| Crystal | Symmetry | Functional | Remark | Elastic-constant Debye temperature TD [K] |
|---|---|---|---|---|
| monoclinic CoNiB2 | C2/m | PBEsol | - | 723.3 |
| Hf2ZrFe6Al3 | Immm | r2SCAN | doubtful | 327.2 |
| monoclinic GaAl3AsP2Bi | Cm | vdW-DF2 | - | 330.6 |
| tetragonal ZrNb4VIr2 | P-4m2 | PET-MAD-S 1.6 (machine-learned potential) | - | 324.6 |
| monoclinic BaIrPtS4O2 | C2 | SevenNet-0 (machine-learned potential) | - | 126.6 |
| Ag3AuSn | Cm | r2SCAN | - | 137.3 |
| monoclinic BeCd3SeTe3 | Cm | r2SCAN | - | 187.2 |
| monoclinic Sn2Zr3Se8 | C2/m | PBEsol | - | 190.5 |
| SrCaCu4Al6 | P6/mmm | PET-OMAD-S (machine-learned potential) | - | 438.2 |
| rhombohedral Ga3AlP2Sb2 | R3m | PBEsol | - | 318.4 |
| La2NiN2 | Fmmm | PBEsol | - | 361.4 |
| monoclinic GaGe3C3N | Pm | r2SCAN | - | 723.8 |
| rhombohedral Co8ZnCdSi6 | R3 | PET-OMat-S (machine-learned potential) | - | 484.1 |
| orthorhombic copper molybdate (CuMoO4) | Cmcm | PBEsol | - | 366.8 |
| monoclinic SnSiGe2Se8 | C2 | HSE06 | - | 174.8 |
| Sc6Se2S3 | C2/m | PBEsol | - | 402.4 |